Calculated properties

Q: What does r2SCAN give for SrCaPt2Ga (Imm2) (-1.5% isotropic strain within the (010) plane) (remark: without LO-TO splitting)?
A: The top zone-centre optical mode is 222 cm⁻¹.

Task: estimate the SevenNet-l3i5 (machine-learned potential) result for LiZrRhSn (F-43m) (remark: without LO-TO splitting).
Answer: top zone-centre optical mode 342 cm⁻¹

Task: estimate the CHGNet 0.3.0 (machine-learned potential) result for GeC (P-6m2) (remark: without LO-TO splitting).
Answer: top zone-centre optical mode 863 cm⁻¹

Q: What does HSE06 give for Cu2ZnPbS4 (I-42m) (remark: without LO-TO splitting)?
A: The top zone-centre optical mode is 326 cm⁻¹.